| crystal | space group | system | lab value | functional | result |
|---|---|---|---|---|---|
| trigonal Nb2MoS2Se4 | P3m1, no. 156 | under uniaxial strain of -1.2% in the [11-20] direction | - | rev-vdW-DF2 | density of states N(E) averaged over approximately E_F ± 0.2 eV 0.609 states/eV per atom; strain energy 1.516 meV per atom; uniaxial normal stress (compression negative) -1.714 GPa |
| rhombohedral zinc diphosphide (ZnP2) | R3m, no. 160 | - | ZnP2 (phase not stated): formation enthalpy = -24.3 kcal/mol (298 K) | RPA@r²SCAN | E_form 0.18 eV/atom |